Computed values

NaICl2 [P63/mmc] / DFT-PBEsol / electron effective mass 0.56 m_0
GeSi [P3m1, No. 156] / DFT-HSE06 / electron effective mass 0.27 m_0
C10H12N2Se4 [P-1, No. 2] / HSE06+D3(BJ) / electron effective mass 1.72 m_0
AlCs2H5 [P4/mmm, No. 123] / DFT-r2SCAN / electron effective mass 0.60 m_0
Al2CaO6Zr [P4/mmm, No. 123] / mBJ / electron effective mass 0.80 m_0
Ba2GeSe4 [P21/m], +3% biaxial strain in the (100) plane, other dimensions held / DFT-PBEsol / electron effective mass 0.33 m_0
KSnAs [P63mc], +1% biaxial strain in the (10-10) plane / DFT-PBEsol / electron effective mass 0.10 m_0
C12H8AgN5O3 [C2] / DFT (LDA) / electron effective mass 2.70 m_0
Ge2N2O [Cmc21], -1% uniaxial strain along [010] / DFT-PBEsol / electron effective mass 0.32 m_0
Ge3H3O6Y [R3m, No. 160] / DFT-r2SCAN / electron effective mass 0.85 m_0
Nb2MoO8 [Cmm2] / DFT-r2SCAN / electron effective mass 1.53 m_0
Ca2CdO3 [P-3m1, No. 164], fixed Ca2MgO3 cell / mBEEF / electron effective mass 0.48 m_0
Cd2PbS3 [P-3m1, No. 164] / DFT-r2SCAN / electron effective mass 0.24 m_0
MgNOSc [Pbcm, No. 57], at 4.5 GPa / DFT-r2SCAN / electron effective mass 0.66 m_0
2H-Te2W / LAK / electron effective mass 0.44 m_0
C16H22O8 [P-1, No. 2], at 2 GPa / HSE06+D3(BJ) (remark: doubtful: the cell isn't fully relaxed) / electron effective mass 7.58 m_0
AgAuCdS4Si [I-4, No. 82] / DFT-r2SCAN / electron effective mass 0.18 m_0
HInS [Pm, No. 6], [001] axis strained uniaxially by +2% / DFT (LDA) / electron effective mass 0.28 m_0
C34H16 [P21/c, No. 14] / SCC-DFTB+LJ (tight binding) / electron effective mass 7.94 m_0
CsNaI2O6 [Pm] / DFT-PBEsol / electron effective mass 0.57 m_0
RbAuTeSe2 [C2/c] / PBEsol+D3 (remark: doubtful: the gap is so narrow that the bands may be inverted) / electron effective mass 0.19 m_0
AgAuCs6Se2 [P-6m2, No. 187] / AM05 / electron effective mass 0.56 m_0
PtS7Sn3Te [R3m, No. 160], [0001] axis strained uniaxially by +1% / vdW-DF-C09 (remark: doubtful) / electron effective mass 0.72 m_0
Sr3NbN3 [Cmcm], on the lattice of Ca3NbN3 / DFT-PBEsol / electron effective mass 0.68 m_0
SrPbIn2Al2Te8 [P422] / mBJ (remark: doubtful) / electron effective mass 0.21 m_0
C2Cl16Si6 [P-1, No. 2] / rVV10 (remark: doubtful) / electron effective mass 1.20 m_0
CIn2S [I-42d, No. 122], [110] axis strained uniaxially by +4.5% / WC / electron effective mass 0.06 m_0
Br4Fr3K [Cmmm, No. 65], [010] axis strained uniaxially by -3% / DFT-PBEsol / electron effective mass 0.33 m_0
IOSc [C2/m, No. 12] / rVV10 / electron effective mass 1.59 m_0
MgO5V2 [Cmcm, No. 63] / DFT-r2SCAN / electron effective mass 2.71 m_0
Br6I3LiRb2 [C2/m, No. 12] / DFT-r2SCAN / electron effective mass 0.89 m_0
MgZn5S6 [C222], -3% uniaxial strain along [001] / DFT-PBEsol / electron effective mass 0.18 m_0